vdW-DF2 predicts that the (100) surface of Cu2Sb-type MnAlGe (P4/nmm) (9.7 Å film) has a work function of 4.49 eV.

PBE predicts that a (110)-oriented slab of Fe1 Ni1 (approximately 10 Å thick, with Ru on the outermost Fe sites) has a work function of 4.83 eV.

PBEsol gives a (001)-oriented surface of body-centered tetragonal In (4.3-Å-thick slab) a work function of 3.93 eV. Experimentally, In (I4/mmm) has a work function of 4.16 eV.

RPBE gives a (100)-oriented surface of As2 In2 Mo1 W1 (C2/m) (9.3-Å-thick slab) a work function of 3.97 eV.